Simulation summary

reaction Ru(hfac)2(CO)2* → Ru(hfac)2(CO)* + CO* on Ru(0001) precovered with 0.6 hfac per nm², 1.59 nm² cell, hfac: hexafluoroacetylacetonate by harmonic transition-state theory on rev-vdW-DF2 (remark: this method missed its lab check on clean surfaces' barriers; an adsorbed state may be short-lived; may be too fast, as any rise to the separated fragments isn't counted) => log10(k<sub>1</sub>/s⁻¹), forward step, T = 200 °C 10.8, log10(k<sub>1</sub>/s⁻¹), forward step, T = 300 °C 11.3, log10(k<sub>1</sub>/s⁻¹), forward step, T = 400 °C 11.7